Simulation summary

| formula | space group | case | functional | remark | result |
|---|---|---|---|---|---|
| SiC | P63mc | interstitial C at the C core of the basal 90° Shockley partial, 4H polytype, Burgers vector 1/3⟨1-100⟩, line along ⟨11-20⟩, glide plane (0001), core structure: glide set, with the double-period reconstruction, one defect per 12.3 Å of line | r2SCAN meta-GGA | - | bulk defect relaxation volume (q = 0) 13.3 Å³ |
| rutile SnO2 | P42/mnm | Al on Sn's site next to F on O's site, in its lowest form at each charge | HSEsol | not checked against measurements | Ω_rel at q = 0 -6.8 Å³; dE_f/dε for biaxial strain in the (001) plane, tension positive, q = 0 76 meV/%; slope of defect formation energy vs. axial tensile strain, uniaxial stress in the [100] direction, q = 0 15 meV/% |
| hafnon (hafnium orthosilicate) | - | interstitial N (N_i), lowest-energy structure on the migration pathway | r2SCAN meta-GGA | a rival form or path lies close; not checked against measurements | defect relaxation volume in charge state -3 at E_F = E_VBM 6.2 Å³; relaxation volume for q = -3, E_F at the CBM -5.7 Å³ |
| Ni2Al3 | P-3m1 | substitutional W on the Al site (W_Al), Al(2d) site | r2SCAN meta-GGA | - | defect relaxation volume (180-site supercell) 3.1 Å³; shortest defect–Ni distance 2.41 Å; Bader charge of the W defect atom 0.26 e |
| Al | Fm-3m | Ru on Al's site next to a vacancy of Al, in the lowest form on its migration path | DFT (PBEsol) | a rival form or path lies close; this method missed its lab check | Ω_rel -15.3 Å³ |
| wurtzite AlN | P63mc | Pd on Al's site, in its lowest form at each charge | HSE06 hybrid DFT | not checked against measurements | defect relaxation volume in charge state -1 at E_F = E_VBM 8.4 Å³; relaxation volume for q = -1, E_F at the CBM 1.4 Å³; dE_f/dε_∥ ((001) biaxial strain, tension positive, charge state -1, E_F = E_VBM) -289 meV/%; strain derivative of the defect formation energy for uniaxial stress along [100] (tensile strain positive), charge state -1, E_F at the VBM, minimum over defect orientations -135 meV/%; strain coefficient of the formation energy (tension positive) for uniaxial loading along [100] with free lateral relaxation, most positive over orientations, charge -1, Fermi level at E_V -86 meV/% |
| alpha-quartz silicon dioxide | P3_221 | interstitial Ag (Ag_i), minimum-energy configuration at every charge state | DD-r2SCAN | not checked against measurements | defect relaxation volume in charge state +1 at E_F = E_VBM 20.5 Å³; relaxation volume for q = +1, E_F at the CBM 41.2 Å³; dE_f/dε_∥ ((001) biaxial strain, tension positive, charge state +1, E_F = E_VBM) -104 meV/%; strain derivative of the defect formation energy for uniaxial stress along [100] (tensile strain positive), charge state +1, E_F at the VBM, minimum over defect orientations -64 meV/%; strain coefficient of the formation energy (tension positive) for uniaxial loading along [100] with free lateral relaxation, most positive over orientations, charge +1, Fermi level at E_V -6 meV/% |
| C54-titanium disilicide | - | substitutional Hf on the Ti site (Hf_Ti) | DFT (PBEsol) | not checked against measurements | Ω_rel 6.2 Å³; formation energy sensitivity to equibiaxial tensile strain in the (001) plane, ∂E_form/∂ε -95 meV/%; formation energy change per unit tensile strain under [100] uniaxial stress -46 meV/% |
| bixbyite In2O3 | Ia-3 | C on O's site next to F on O's site, in its lowest form at each charge | HSE06 hybrid DFT | not checked against measurements | defect relaxation volume in charge state -1 at E_F = E_VBM 10.9 Å³; relaxation volume for q = -1, E_F at the CBM 5.0 Å³; min. slope of formation energy vs. (001) biaxial tensile strain across orientational variants of the defect, q = -1, E_F = VBM -130 meV/%; (dE_f/dε_∥)_max over orientations, (001) biaxial strain, tension positive, q = -1, E_F = E_VBM -107 meV/%; strain derivative of the defect formation energy for uniaxial stress along [110] (tensile strain positive), charge state -1, E_F at the VBM, minimum over defect orientations -54 meV/%; strain coefficient of the formation energy (tension positive) for uniaxial loading along [110] with free lateral relaxation, most positive over orientations, charge -1, Fermi level at E_V -22 meV/% |
| cuprite dicopper oxide | - | interstitial In (In_i), lowest-energy structure on the migration pathway | DFT (PBEsol) | a rival form or path lies close; not checked against measurements | defect relaxation volume in charge state +1 at E_F = E_VBM 19.8 Å³; relaxation volume for q = +1, E_F at the CBM 22.7 Å³ |
| magnesia | - | substitutional Ga on the Mg site (Ga_Mg), minimum-energy configuration at every charge state | HSE06 hybrid DFT | not checked against measurements | defect relaxation volume in charge state -1 at E_F = E_VBM 14.7 Å³; relaxation volume for q = -1, E_F at the CBM 4.4 Å³; dE_f/dε_∥ ((001) biaxial strain, tension positive, charge state -1, E_F = E_VBM) -209 meV/%; strain derivative of the defect formation energy under uniaxial tension along [110], charge state -1, Fermi level at the VBM -100 meV/% |
| baddeleyite (zirconium oxide) | - | interstitial H (H_i), minimum-energy configuration at every charge state | HSE06 hybrid DFT | not checked against measurements | defect relaxation volume in charge state -1 at E_F = E_VBM 2.8 Å³; relaxation volume for q = -1, E_F at the CBM 3.3 Å³; dE_f/dε_∥ ((001) biaxial strain, tension positive, charge state -1, E_F = E_VBM) -101 meV/%; strain derivative of the defect formation energy under uniaxial tension along [100], charge state -1, Fermi level at the VBM -78 meV/% |
| cobalt metal | Fm-3m | C_i diffusion, ferromagnetic state, highest-energy saddle for three-dimensional migration, C–Co coordination number 6 | RPBE | rough, from a coarse k-mesh | Ω_rel 7.4 Å³ |
| V | Im-3m | N trapped at a vacancy, N next to 5 V | r2SCAN meta-GGA | run without spin, though r2SCAN would give the crystal moments; rough, from a coarse k-mesh | Ω_rel -0.8 Å³ |
| hafnium zirconate | Pc | O monovacancy (V_O), ordered alloy, ground-state structure in each charge state | HSE06 hybrid DFT | not checked against measurements | defect relaxation volume in charge state +1 at E_F = E_VBM -1.0 Å³; relaxation volume for q = +1, E_F at the CBM 0.8 Å³ |
| germanium | - | interstitial Br (Br_i), lowest-energy structure on the migration pathway | r2SCAN meta-GGA | this method missed its lab check | defect relaxation volume in charge state +1 at E_F = E_VBM 33.1 Å³; relaxation volume for q = +1, E_F at the CBM 40.6 Å³ |
| indium gallium zinc oxide | P2/m | interstitial H (H_i), ordered cation sublattice, most stable configuration taken separately for each charge state | DD-r2SCAN | not checked against measurements | defect relaxation volume in charge state +1 at E_F = E_VBM 5.6 Å³; relaxation volume for q = +1, E_F at the CBM 9.3 Å³; dE_f/dε_∥ ((001) biaxial strain, tension positive, charge state +1, E_F = E_VBM) 63 meV/%; strain derivative of the defect formation energy under uniaxial tension along [100], charge state +1, Fermi level at the VBM 0 meV/% |
| A-type lanthanum(III) oxide | - | O monovacancy complexed with substitutional Al on the La site (V_O–Al_La), minimum-energy configuration at every charge state | r2SCAN meta-GGA | not checked against measurements | defect relaxation volume in charge state +1 at E_F = E_VBM -3.0 Å³; relaxation volume for q = +1, E_F at the CBM -2.7 Å³ |
| cubic Y2O3 | Ia-3 | interstitial H, in the lowest form on its migration path | HSE06 hybrid DFT | not checked against measurements | defect relaxation volume in charge state +1 at E_F = E_VBM 2.7 Å³; relaxation volume for q = +1, E_F at the CBM 7.3 Å³ |
| C | Fd-3m | N on C's site next to Si on C's site, in its lowest form at each charge | HSE06 hybrid DFT | - | defect relaxation volume in charge state -1 at E_F = E_VBM 10.3 Å³; relaxation volume for q = -1, E_F at the CBM 9.5 Å³; min. slope of formation energy vs. (001) biaxial tensile strain across orientational variants of the defect, q = -1, E_F = VBM -662 meV/%; (dE_f/dε_∥)_max over orientations, (001) biaxial strain, tension positive, q = -1, E_F = E_VBM -279 meV/%; strain derivative of the defect formation energy for uniaxial stress along [110] (tensile strain positive), charge state -1, E_F at the VBM, minimum over defect orientations -455 meV/%; strain coefficient of the formation energy (tension positive) for uniaxial loading along [110] with free lateral relaxation, most positive over orientations, charge -1, Fermi level at E_V -83 meV/% |
| vanadium disilicide | P6_222 | substitutional Ti on the vanadium site (Ti_V) | r2SCAN meta-GGA | - | defect relaxation volume (243-site supercell) 4.2 Å³; shortest defect–Si distance 2.52 Å; Bader charge of the Ti defect atom 1.22 e |
| sapphire (aluminium oxide) | - | interstitial F (F_i), lowest-energy structure on the migration pathway | r2SCAN meta-GGA | not checked against measurements | defect relaxation volume in charge state -1 at E_F = E_VBM 8.5 Å³; relaxation volume for q = -1, E_F at the CBM 0.6 Å³ |
| monoclinic hafnium dioxide | P2_1/c | interstitial Li complexed with substitutional C on the O site (Li_i–C_O), minimum-energy configuration at every charge state | r2SCAN meta-GGA | not checked against measurements | Ω_rel at q = 0 7.8 Å³ |
| beta-trisilicon tetranitride | - | interstitial Zr (Zr_i), lowest-energy structure on the migration pathway | HSE06 hybrid DFT | not checked against measurements | defect relaxation volume in charge state +2 at E_F = E_VBM 5.1 Å³; relaxation volume for q = +2, E_F at the CBM 9.5 Å³ |
| monoclinic gallia | - | interstitial Pt (Pt_i), lowest-energy structure on the migration pathway | HSE06 hybrid DFT | not checked against measurements | Ω_rel at q = 0 18.7 Å³ |
| wurtzite GaN | P63mc | interstitial H next to interstitial N, in its lowest form at each charge | DD-r2SCAN | not checked against measurements | Ω_rel at q = 0 13.4 Å³; dE_f/dε for biaxial strain in the (001) plane, tension positive, q = 0 -302 meV/%; lowest slope of formation energy vs. tensile strain among defect orientations, uniaxial stress along [100], charge 0 -142 meV/%; rate of change of the formation energy with uniaxial-stress tensile strain along [100], q = 0, highest value over orientations -29 meV/% |
| L12 scandium trialuminide | Pm-3m | substitutional Au on the Sc site (Au_Sc) | r2SCAN meta-GGA | not checked against measurements | Ω_rel 3.1 Å³; minimum dE_f/dε over defect orientations for biaxial tensile strain in the (001) plane -37 meV/%; biaxial strain coefficient of the defect formation energy ((001) plane, tensile positive), highest value over all orientations -11 meV/%; strain derivative of the defect formation energy for uniaxial stress along [100] (tensile strain positive), minimum over defect orientations -26 meV/%; dE_f/dε for uniaxial stress ∥ [100] (ε > 0 in tension, max. over orientations) -5 meV/% |
| B20 CoSi | P213 | Ti on Co's site | DFT (PBEsol) | not checked against measurements | Ω_rel 9.4 Å³; local magnetic moment on the solute atom 0.0 μ_B; change in total magnetic moment due to the defect 0.0 μ_B; formation energy sensitivity to equibiaxial tensile strain in the (001) plane, ∂E_form/∂ε -172 meV/%; formation energy change per unit tensile strain under [100] uniaxial stress -62 meV/% |
| molybdenum | - | substitutional Re (Re_Mo) | r2SCAN meta-GGA | the same calculation in PBEsol missed its lab check | Ω_rel -0.9 Å³; formation energy sensitivity to equibiaxial tensile strain in the (110) plane, ∂E_form/∂ε 18 meV/%; formation energy change per unit tensile strain under [100] uniaxial stress 8 meV/% |
| elemental silver | Fm-3m | interstitial N (N_i) | r2SCAN meta-GGA | - | defect relaxation volume (216-site supercell) 12.1 Å³; shortest defect–Ag distance 2.20 Å; Bader charge of the N defect atom -1.04 e |
| cubic zinc(II) sulfide | - | interstitial H (H_i), minimum-energy configuration at every charge state | DD-r2SCAN | not checked against measurements | defect relaxation volume in charge state -1 at E_F = E_VBM 3.6 Å³; relaxation volume for q = -1, E_F at the CBM -6.3 Å³; min. slope of formation energy vs. (001) biaxial tensile strain across orientational variants of the defect, q = -1, E_F = VBM -16 meV/%; (dE_f/dε_∥)_max over orientations, (001) biaxial strain, tension positive, q = -1, E_F = E_VBM -11 meV/%; strain derivative of the defect formation energy for uniaxial stress along [110] (tensile strain positive), charge state -1, E_F at the VBM, minimum over defect orientations -18 meV/%; strain coefficient of the formation energy (tension positive) for uniaxial loading along [110] with free lateral relaxation, most positive over orientations, charge -1, Fermi level at E_V 7 meV/% |
| zinc blende SiGe | F-43m | Si monovacancy complexed with substitutional P on the Ge site (V_Si–P_Ge), ordered alloy, ground-state structure in each charge state | HSE06 hybrid DFT | the spin is unsure; not checked against measurements | defect relaxation volume in charge state -1 at E_F = E_VBM -17.8 Å³; relaxation volume for q = -1, E_F at the CBM -15.0 Å³; dE_f/dε_∥ ((001) biaxial strain, tension positive, charge state -1, E_F = E_VBM) 122 meV/%; strain derivative of the defect formation energy for uniaxial stress along [110] (tensile strain positive), charge state -1, E_F at the VBM, minimum over defect orientations 17 meV/%; strain coefficient of the formation energy (tension positive) for uniaxial loading along [110] with free lateral relaxation, most positive over orientations, charge -1, Fermi level at E_V 100 meV/% |